Computed values

## CV2 in Pbcn, (001) surface, 12.5 Å film
TASK results
work function: 2.59 eV

## Ge2Hf2Ru in P4/mbm, (100) slab, 9.6 Å thick
HSE06 results
work function: 4.16 eV